Calculated properties

Sc<sub>3</sub>Al, thin film exposing the (111) face, ~10 Å thick by DFT (PBEsol) => D(E) averaged from about 0.2 eV below to about 0.2 eV above E<sub>F</sub> 1.544 states/eV per atom
CuSn<sub>4</sub> (Ccce, No. 68) by DFT-LDA => D(E) averaged from about 0.2 eV below to about 0.2 eV above E<sub>F</sub> 0.418 states/eV per atom